Computed values

HSE06 run on Cr3Si-type trimolybdenum silicide finished: density of states N(E) averaged over approximately EF ± 0.4 eV = 0.367 states/eV per atom, isotropic shear modulus μ (Hill approximation) = 149.4 GPa, Hill-averaged Young's modulus = 380.1 GPa, elastic stiffness c11 = 526.1 GPa, elastic stiffness c12 = 154.3 GPa, elastic stiffness c44 = 128.9 GPa; vs experimental value: Young's modulus = 295 GPa (A15), C11 = 505 GPa (single crystal, nanoindentation), C44 = 130 GPa (single crystal, nanoindentation)
PET-OMAD-S (machine-learned potential) run on ScNbP (Pnma), (010) surface, 5.3 Å film finished: specific surface energy = 2.12 J/m²
AM05 run on Hg3ZnSe2Te2 (R3m), (11-20) surface, 4.4 Å film finished: IP = 5.33 eV
r2SCAN run on Hf5NbFe4 (P4/mmm), (101) surface plane, 9.2 Å thick (remark: doubtful) finished: work function φ = 3.98 eV
LDA run on Sr2CaMg3 (P4/mmm), (110) surface plane, 11.5 Å thick finished: work function φ = 3.02 eV
PBEsol run on RhCo2Ni2Al5 (P4/mmm), (101) surface plane, 8.4 Å thick finished: work function φ = 4.25 eV
LDA+U run on Rb2MnBr4 (I4/mmm), S-on-Br substitution (next to 1 Mn), 1/16 substitution finished: total magnetic moment per cell = 1 μ_B, largest on-site spin moment = 4.534 μ_B
HSE06 run on double perovskite Ba2MgMoO6 finished: isotropic shear modulus μ (Hill approximation) = 80.68 GPa, Hill-averaged Young's modulus = 201.6 GPa, elastic stiffness c11 = 213.9 GPa, elastic stiffness c12 = 94.32 GPa, elastic stiffness c44 = 98.62 GPa, Poisson's ratio νH in the Hill approximation = 0.249
r²SCAN+rVV10 run on NiGeO3 (R-3), (0001) surface, 18.2 Å film finished: specific surface energy = 1.25 J/m²
r²SCAN+D3(BJ)-ATM run on K4Cu2AsSb (Amm2), neutral As-on-Cu antisite, pure-element reservoirs, 32-atom supercell (remark: doubtful: it includes the strain energy of another functional's geometry) finished: defect formation energy = 0.00 eV
HISS run on FePd3Cu (Cmcm), (100) surface, 3.9 Å film finished: magnetization M = 0.80 μB per atom
PBEsol run on SrCaGa2 (Amm2), (110) surface, 9.1 Å film finished: mean NN distance = 2.847 Å, z_max − z_min of the slab's atomic positions = 7.669 Å, minimum distance between any two atoms = 2.598 Å
HSE06 run on L12 Fe3Pt (Pm-3m), Sb substituting for Pt, 1 in 8 (remark: doubtful: the cells may be in different spin or electronic states, so their differences needn't come from the stated change) finished: density of states N(E) averaged over approximately EF ± 0.4 eV = 0.373 states/eV per atom, spin polarisation in the vicinity of the Fermi level = -46.86 %, total magnetic moment per cell = 76.82 μ_B, largest on-site spin moment = 3.308 μ_B
MN12-SX run on Al5PNAsSb2 (Cm) finished: calculated VBM–CBM gap = 0.00 eV
PBEsol+DMFT run on TiFeSi (P-62m) finished: maximum long-time d-shell magnetic moment in the paramagnetic phase = 0.717 μ_B, largest instantaneous d-shell magnetic moment = 1.812 μ_B
r2SCAN run on KZn2BO3Br2 (R32), Sb-on-Zn substitution, 1/14 substitution finished: ΔE_sub = 3.87 eV
DD-r²SCANH run on selenium monosulfide (P212121), Br-on-S substitution (site 2 of 2), 1/16 substitution finished: calculated largest eigenvalue gap in the neighborhood of the Fermi level = 1.690 eV, calculated E_LUMO − E_HOMO = 1.690 eV, total magnetic moment per cell = 1 μ_B, largest on-site spin moment = 0.356 μ_B
LDA run on ScCuOS (R-3m), Cl-on-O substitution, 1/8 substitution finished: total magnetic moment per cell = 1 μ_B, largest on-site spin moment = 0.276 μ_B
r²SCAN+D3(BJ) run on niobium(IV) selenide (P63/mmc), N-on-Se substitution (site 1 of 2), 12.5% N substitution finished: a-axis lattice constant = 3.417 Å, cell length c = 24.46 Å, average distance from the dopant site to its 3 nearest neighbors = 2.069 Å, ΔV/V (per-atom volumes) = -5.217 %
HSE06 run on Ba2Zr3O8 (C2/m) finished: calculated VBM–CBM gap = 5.46 eV
r2SCAN run on Fr2Zn2Te3 (P-1), Bi-on-Te substitution (3-fold site), 1/15 substitution finished: a-axis lattice constant = 4.472 Å, b = 7.853 Å, cell length c = 8.671 Å, average distance from the dopant site to its 3 nearest neighbors = 2.721 Å, ΔV/V (per-atom volumes) = -0.058 %
r²SCAN+SOC run on LaTe2S, neutral Te-site vacancy in a sheet, 32 atoms per supercell (remark: doubtful) finished: work function φ = 5.01 eV
r²SCAN+rVV10 run on TiMnO4 (P21/c), neutral O-site vacancy (next to 1 Mn and 2 Ti), 36 atoms per supercell (remark: doubtful: the moment doesn't fit the electron count, so bands are partly filled on this k-mesh) finished: total magnetic moment per cell = 0.667 μ_B, largest on-site spin moment = 3.179 μ_B
r²SCAN+SOC run on Ca6IrAg5 (C2/m) finished: density of states N(E) averaged over approximately EF ± 0.4 eV = 0.548 states/eV per atom
PBEsol run on V4MoPt5 (P4/mmm) finished: calculated VBM–CBM gap = 0.00 eV
r²SCAN+rVV10 run on Hf10In3Sb3 (P-62m), neutral interstitial C, 32 atoms per supercell finished: density of states N(E) averaged over approximately EF ± 0.4 eV = 0.542 states/eV per atom
PET-OMAD-S (machine-learned potential) run on La2RhAl4Ge2 (I4/mmm) finished: lowest optical-branch frequency at the BZ center (negative for an imaginary mode) = 62.18 cm⁻¹
PBEsol run on CaPb4S5 (Immm) finished: volume per atom = 25.2 A^3/atom
HSE06 run on CuGa2AsSe2 (I-4m2), Cl-on-Se substitution, 1/10 substitution (remark: doubtful: it includes the strain energy of another functional's geometry) finished: ΔE_sub = 1.15 eV
PBEsol run on HfNbCoSi2 (C2/m) finished: ΘD (elastic) = 485.6 K
r2SCAN run on Ba4Ru4AsP3F4 (I4mm) finished: heat of formation = -2.21 eV atom⁻¹
r2SCAN run on InAl7P6As2 (Cm), S-on-As substitution (site 1 of 2), 1/4 substitution (remark: doubtful) finished: total magnetic moment per cell = 0.334 μ_B, largest on-site spin moment = 0.013 μ_B